1. Co4Pd3Mn2 (space group C2/m): PBEsol average bond length from Pd to its 12 closest atoms 2.639 Å
2. Ni2Pd2Au3In2 (space group Cm): r²SCAN average bond length from Pd to its 12 closest atoms 2.825 Å, average bond length from Ni to its 12 closest atoms 2.819 Å
3. Cu2NiPd4 (space group C2/m): r²SCAN average bond length from Pd to its 12 closest atoms 2.703 Å, average bond length from Ni to its 12 closest atoms 2.637 Å
4. CoPd7Pt (space group Imm2): PBEsol average bond length from Pd to its 12 closest atoms 2.723 Å